Simulation summary

We ran HSE06 on r²SCAN geometries on a Zn atom (bonded to 3 O; to 4 O without the defect; 2.34 Å from the defect) at an O vacancy holding one H (charge +1; as H on metal; the missing O was bonded to 1 In, 1 Ga and 1 Zn; nearest metals Ga at 1.5 Å, Zn at 2.4 Å, In at 3.3 Å, Zn at 3.4 Å and Zn at 3.4 Å) in low-density amorphous structure of InGaZnO4 at 5.24 grams per cubic centimetre (remark: such values missed their lab check; a learned potential made the glass) and found that its quadrupole coupling C_Q of ⁶⁷Zn is 51.2 MHz.